First-principles data

Within r2SCAN on HSE06 geometries, a manganese-on-tin substitution (MnSn) in rutile tin dioxide (charge 0, spin 3/2, about D2h symmetry, nucleus: Mn with 6 O at 1.94 to 1.96 Å, part of the defect and with the most spin) (remark: not checked against measurements) is found to have an e²Qq/h (⁵⁵Mn) of -7.61 MHz.

an Co atom dissolved interstitially in amorphous Zr<sub>2</sub>Al<sub>2</sub>O<sub>7</sub> (charge state +2, averaged over cells) was studied in PBEsol on r2SCAN geometries (remark: not checked against measurements; a learned potential made the glass; an electronic state is unsure), where its migration barrier over 10 Å from the lowest-energy site equals 2.42 eV.

the reaction Ta(N(CH3)2)5(NH2)* → Ta(HN(CH3)2)(N(CH3)2)4(NH)* on N-terminated ε-TaN(10-11) was studied in optB88-vdW//rev-vdW-DF2 (remark: this method puts whole depositions too far uphill), where its energy of reaction with all species adsorbed separately equals -0.20 eV.

A Si atom (bonded to 3 O at 1.58 Å and 1 H at 1.61 Å; bonded to the added H; 5.1 Å into the amorphous SiO2 from the interface) at an O vacancy with added H (charge +1; 5.7 Å into the amorphous SiO2 from the interface) in a stack of amorphous InGaZnO<sub>4</sub> capped with amorphous SiO<sub>2</sub> (model no. 2) was studied in HSE06 ΔSCF (remark: atoms' shifts narrowly missed their lab check; one small model of the interface; the frozen core made Si's shifts 12% too large in test molecules), where its Si 2p core-level shift with respect to the mean binding energy in the interior of a-SiO<sub>2</sub> without the defect equals 1.50 eV.

The zirconium-oxygen pair (Zr<sub>Ga</sub>–O<sub>i</sub>) in beta-gallium oxide (lowest-energy configuration for each charge state) was studied in HSE06 (remark: not checked against measurements), where its lowest principal value of the elastic dipole tensor for q = +1, E<sub>F</sub> = E<sub>VBM</sub> (positive = expansive) equals 14.3 eV, its intermediate principal double-force moment of the defect (elastic dipole, positive = expansive), charge +1, Fermi level at the top of the valence band equals 17.9 eV and its highest principal component of the elastic dipole tensor, P<sub>max</sub> (charge state +1, Fermi level at the valence band maximum, positive for expansion of the host) equals 20.6 eV.

Within PBEsol, niobium nitride (Fm-3m) (uniaxial tension along [111] superimposed on a constant hydrostatic pressure of 4 GPa, other stress components relaxed, stress and strain relative to the hydrostatic state) (remark: in r2SCAN the structure is unstable, or nearly so, even before it's strained) is found to have a true stress at 42.5% tensile strain of 101.6 GPa, a true stress at 45% tensile strain of 104.4 GPa, a true stress at 47.5% tensile strain of 106.1 GPa, a true stress at 50% tensile strain of 107.1 GPa, a true stress at 52.5% tensile strain of 107.4 GPa and a true stress at 55% tensile strain of 107.0 GPa.

Within optB88-vdW//rev-vdW-DF2, the reaction Co(EtCp)2* → Co(EtCp)* + (EtCp)* on Co(0001) (remark: this method puts whole depositions too far uphill) is found to have an energy of reaction with all species adsorbed separately of -1.29 eV.

Within DD-PBE0 on HSE06 geometries, the gallium-yttrium pair (GaHf–YHf) in HZO (Pc) (polar orthorhombic phase, Hf and Zr in alternate (001) planes, charge -1, spin 1/2, about C1 symmetry, nucleus: Ga with 6 O at 1.95 to 2.10 Å, part of the defect, 1.95 Å from the atom with the most spin) (remark: a lower, rearranged state exists; the isotropic part lacks core polarization) is found to have a Fermi contact term for ⁶⁹Ga of -106 MHz and an axial hyperfine coupling constant b of ⁶⁹Ga (with A∥ = a + 2b) of -1.18 MHz.

acac release from adsorbed SiI<sub>2</sub>OC(CH<sub>3</sub>)(CHC(CH<sub>3</sub>)(O)) to give adsorbed acac and adsorbed SiI<sub>2</sub> on Ni/Si-terminated NiSi(010) (axes b < a < c) (acac: acetylacetonate) was studied in rev-vdW-DF2 (remark: this method missed its lab check; the saddle has no imaginary mode on a rigid slab; the barrier may be too low, as DFT didn't follow the whole path), where its barrier height from the adsorbed reactant to the transition state equals 0.86 eV.

Within PBEsol ΔSCF on r2SCAN+rVV10 geometries, a Cl atom (bonded to Al) of intact adsorbed AlCl3 on α-quartz SiO<sub>2</sub>(10-10) with 7.6 vicinal ≡Si-OH per nm² (surface coverage 0.76 nm⁻²) (remark: not checked against measurements) is found to have a ΔBE(Cl 2p3/2) vs. Cl bonded to Al in AlCl<sub>3</sub>(g) of -1.67 eV.

Within r2SCAN+rVV10, Bi_5 cluster on monolayer MoSe<sub>2</sub> (most favorable stacked or standing-up configuration) is found to have a shortest intracluster Bi–Bi distance of 2.97 Å, a d<sub>min</sub> to surface Se of 3.43 Å, a cluster net charge from Bader analysis of 0.27 e, a Σm_Hirshfeld over the cluster atoms (spin only) of 0.8 Bohr magnetons and a metal–support adhesion energy of the whole cluster, with the free cluster held in its adsorbed shape (positive if bound) of 0.99 eV.

Within r2SCAN, an added Pd atom in tungsten mononitride (Pm-3m) (having replaced one W by kick-out, that W pushed off its site) is found to have a Bader charge on Pd of 0.33 e, a μ(Pd) of 0.24 Bohr magnetons, a relaxation volume of 9.6 Å³ and a shortest palladium-nitrogen distance of 2.09 Å.

Within rev-vdW-DF2, CH<sub>3</sub>C(CH<sub>3</sub>)OH(ads) → CH<sub>3</sub>C(CH<sub>2</sub>)OH(ads) + H(ads) on the W(110) surface is found to have a stretched C-H bond length in the TS geometry (bond breaking) of 1.50 Å, a magnitude of the imaginary frequency at the transition state in the rigid-slab approximation of 909 cm^-1, a q<sub>ads</sub>(TS), net Bader charge of -0.56 e and a change in forward activation energy on including zero-point energy of -0.15 eV.

Within PBEsol, the band of the rock of CH3 bonded to Si (the 3rd highest in wavenumber of 3 such; one mode per cell) at the reacting site after the step SiMe3(NMe2) → SiMe3* + NMe2* on clean GaN(10-10) (supercell cross-section 1.0 nm²) (remark: the product may have lower forms) is found to have a harmonic wavenumber of 626 cm^-1.

Within r2SCAN, Ag on Zn's site next to Al on Zn's site in wurtzite ZnO (P63mc) (charge +1, C1 symmetry, local vibrational mode: the 6th highest of 8, in a phonon gap) is found to have a mode kinetic energy fraction on the defect Al of 0.31, a kinetic energy distribution (KED) fraction for the more strongly contributing of 2 O atoms located 1.80 Å from the defect Al of 0.13, a fraction of the mode's kinetic energy on one O atom 1.75 Å from the defect Al atom of 0.10, a fractional contribution to the mode kinetic energy from a Zn atom in the neighbourhood of the defect of 0.07, a fraction of the mode's kinetic energy on one O atom 1.79 Å from the defect Al atom of 0.06 and a mode kinetic energy fraction on O at 1.80 Å from the defect Al atom (lower value of 2 such neighbors) of 0.06.

Within r2SCAN+rVV10//rev-vdW-DF2, the reaction Rh(acac)(cod)* + O* → Rh(cyclo[CH2CH2CHCHCH2CHCHCH])(acac)* + OH* on Rh(211) (acac: acetylacetonate, cod: 1,5-cyclooctadiene) (remark: the same calculation in rev-vdW-DF2 missed its lab check; the barrier may be far too high, as the path may not begin at the reactant's lowest pose; the slab's lower magnetic state isn't used) is found to have an E<sub>a</sub> relative to separately adsorbed reactants of 1.67 eV.